Calculations on lithium metagermanate [Cmc2₁] with r2SCAN yield a crystallographic density Dx of 3.53 g/cc, an E_hull (compound itself excluded from the hull) of 5 meV atom⁻¹ and an atomisation energy per atom of 4.72 eV per atom. In the lab, it shows a density of 3.5 g/cm³ (single crystal, 293 K, ultrasonic velocity). With r2SCAN, we obtain for Co₄Mn₃Si [I4/mmm] a crystallographic density Dx of 7.96 g/cc, an E_hull (compound itself excluded from the hull) of 40 meV atom⁻¹, an atomisation energy per atom of 4.46 eV per atom and an electronic density of states at the Fermi level N(EF) of 0.54 per eV per atom. Calculations on VMg₂N₃ [Cmc2₁] with r2SCAN yield a crystallographic density Dx of 3.27 g/cc, an E_hull (compound itself excluded from the hull) of -116 meV atom⁻¹ and an atomisation energy per atom of 4.90 eV per atom. Calculations on Cu₂Ca₅N₄ [P4/ncc] with r2SCAN yield a crystallographic density Dx of 3.26 g/cc, an E_hull (compound itself excluded from the hull) of -6 meV atom⁻¹ and an atomisation energy per atom of 4.19 eV per atom. With r2SCAN, we obtain for NiZr₅Sb₉ [P4/n] a crystallographic density Dx of 7.71 g/cc, an E_hull (compound itself excluded from the hull) of 29 meV atom⁻¹, an atomisation energy per atom of 4.36 eV per atom and an electronic density of states at the Fermi level N(EF) of 0.39 per eV per atom. With r2SCAN, we obtain for Sc2ZrOs2Cd [P4/mmm] a crystallographic density Dx of 10.01 g/cc, an E_hull (compound itself excluded from the hull) of 6 meV atom⁻¹, an atomisation energy per atom of 5.70 eV per atom and an electronic density of states at the Fermi level N(EF) of 0.40 per eV per atom. With r2SCAN, we obtain for Mo₈Hf₂₄C₃₂O [P1] (nonmagnetic calculation) a crystallographic density Dx of 11.68 g/cc, an atomisation energy per atom of 7.65 eV per atom and an electronic density of states at the Fermi level N(EF) of 0.239 per eV per atom. Calculations on Sr3Ga2O6 [R-3c] with r2SCAN yield a crystallographic density Dx of 4.66 g/cc, an E_hull (compound itself excluded from the hull) of 22 meV atom⁻¹ and an atomisation energy per atom of 5.20 eV per atom. With r2SCAN+rVV10, we obtain for ordered Ag₂CdSn₀.₂₅Si₀.₇₅Te₂Se₂ [C2] a crystallographic density Dx of 5.78 g/cc, an E_hull (compound itself excluded from the hull) of 65 meV atom⁻¹ and an atomisation energy per atom of 3.11 eV per atom. Calculations on BaGe₂P₂ [P4₂mc] with r2SCAN+rVV10 yield a crystallographic density Dx of 4.63 g/cc, an E_hull (compound itself excluded from the hull) of -21 meV atom⁻¹ and an atomisation energy per atom of 4.13 eV per atom. In experiments on it, the density is 4.6 g/cm³ (single crystal, measured density). Calculations on nickel rhodite [I4₁/amd] with r2SCAN yield a crystallographic density Dx of 7.12 g/cc, an E_hull (compound itself excluded from the hull) of 44 meV atom⁻¹ and an atomisation energy per atom of 4.77 eV per atom. With r2SCAN+rVV10, we obtain for PbDy₂Te [I4₁/amd] a crystallographic density Dx of 9.22 g/cc, an E_hull (compound itself excluded from the hull) of -26 meV atom⁻¹ and an electronic density of states at the Fermi level N(EF) of 0.14 per eV per atom. With r2SCAN, we obtain for NbZrCCl [R3m] a crystallographic density Dx of 5.99 g/cc, an atomisation energy per atom of 6.19 eV per atom and an electronic density of states at the Fermi level N(EF) of 0.28 per eV per atom. With r2SCAN+rVV10, we obtain for HfSiS [P4/nmm] a crystallographic density Dx of 8.01 g/cc, an E_hull (compound itself excluded from the hull) of -104 meV atom⁻¹, an atomisation energy per atom of 6.16 eV per atom and an electronic density of states at the Fermi level N(EF) of 0.12 per eV per atom. With r2SCAN+rVV10, we obtain for VZrGe [I4/mmm] a crystallographic density Dx of 7.00 g/cc, an E_hull (compound itself excluded from the hull) of -83 meV atom⁻¹, an atomisation energy per atom of 5.77 eV per atom and an electronic density of states at the Fermi level N(EF) of 0.34 per eV per atom. With r2SCAN, we obtain for GaTc₂Ti₃ [P4/mmm] a crystallographic density Dx of 7.51 g/cc, an E_hull (compound itself excluded from the hull) of -16 meV atom⁻¹, an atomisation energy per atom of 5.52 eV per atom and an electronic density of states at the Fermi level N(EF) of 0.60 per eV per atom. With r2SCAN, we obtain for ZnPd₃ [I4/mmm] a crystallographic density Dx of 10.99 g/cc, an E_hull (compound itself excluded from the hull) of 24 meV atom⁻¹, an atomisation energy per atom of 3.78 eV per atom and an electronic density of states at the Fermi level N(EF) of 0.56 per eV per atom. Calculations on Ta₁₂LuGd₃O₃₆ [Cm] with r2SCAN yield a crystallographic density Dx of 8.70 g/cc, an E_hull (compound itself excluded from the hull) of 4 meV atom⁻¹ and an atomisation energy per atom of 7.41 eV per atom. With r2SCAN+rVV10, we obtain for La₄SbTe₃ [I4/mmm] a crystallographic density Dx of 6.47 g/cc, an E_hull (compound itself excluded from the hull) of 2 meV atom⁻¹, an atomisation energy per atom of 5.19 eV per atom and an electronic density of states at the Fermi level N(EF) of 0.55 per eV per atom. With r2SCAN, we obtain for CaScPt2 [P4/mmm] a crystallographic density Dx of 10.22 g/cc, an E_hull (compound itself excluded from the hull) of -1 meV atom⁻¹, an atomisation energy per atom of 5.52 eV per atom and an electronic density of states at the Fermi level N(EF) of 0.44 per eV per atom. With r2SCAN, we obtain for V₂₀Hf₂₀C₃₀F [C2/m] (nonmagnetic calculation) a crystallographic density Dx of 9.71 g/cc, an atomisation energy per atom of 7.20 eV per atom and an electronic density of states at the Fermi level N(EF) of 0.374 per eV per atom. With r2SCAN+U, we obtain for RhCr₇Sr₁₆Sb₈O₄₈ [I4/m] a crystallographic density Dx of 6.10 g/cc and an E_hull (compound itself excluded from the hull) of 4 meV atom⁻¹. With r2SCAN+U, we obtain for VCa₂O₃ [P-3m1] a crystallographic density Dx of 4.03 g/cc and an E_hull (compound itself excluded from the hull) of 27 meV atom⁻¹. Calculations on Ta₃₆PbBa₅O₉₆ [C2] with r2SCAN yield a crystallographic density Dx of 8.21 g/cc, an E_hull (compound itself excluded from the hull) of 7 meV atom⁻¹ and an atomisation energy per atom of 7.27 eV per atom.